Crystal  Space group  Case  Theory  Result  observed
PbBiTe  P3m1  compare: mixture  LDA  volume in the local-density approximation 31.66 Å^3/atom; formation energy in the local density approximation 0.006 eV per atom  -
SrLa$_{4}$Ti$_{4}$O$_{15}$  No. 165  -  r²SCAN  average volume per atom 12.2 Å^3/atom  -
zirconium tetrachloride (ZrCl$_{4}$)  No. 12  -  r²SCAN+rVV10  crystallographic density D$_{x}$ 3.01 g cm⁻³; energy above the lowest-energy combination of other phases 16 meV per atom; crystal binding energy relative to isolated atoms 4.39 eV per atom  ZrCl4 (P2/c): cohesive energy = 4.28 eV per atom (heats of formation); ZrCl4 (monoclinic, P2/c): density = 2.803 g/cm³ (288 K)
ReTc  No. 51  -  r²SCAN  average volume per atom 14.5 Å^3/atom  -